| crystal | space group | method | result |
|---|---|---|---|
| Ba₃GeO | Imma | r2SCAN+rVV10 | ΔE_hull 0.0 meV/atom; cohesive energy per atom 4.28 eV per atom; D_calc 5.46 g/cc |
| BiRh(SeO3)3 | P212121 | r²SCAN | CBM effective mass 1.20 m_e |